Computed values

Q: What does PET-OMAD-S (machine-learned potential) give for Sr6TiO8 in Fm-3m, No. 225?
A: The shear modulus (VRH average) is 64.51 GPa, the isotropic Young's modulus in the Voigt–Reuss–Hill (VRH) scheme is 158.1 GPa, the elastic stiffness constant C11 is 184.3 GPa, the elastic stiffness constant C12 is 51.62 GPa, the elastic stiffness constant C44 is 63.32 GPa and the ν_H is 0.225.

Task: estimate the PET-OMAD-S (machine-learned potential) result for AlBAs2 in P-4m2.
Answer: directionally averaged lattice thermal conductivity κ_L at 300 K 38.79 W/(m K), κ_L (⊥ c, 300 K) 48.39 W/(m K), lattice contribution to the c-axis thermal conductivity at 300 K 19.58 W/(m K) and orientation-averaged phonon thermal conductivity at 300 K for isotopically pure material 39.59 W/(m K)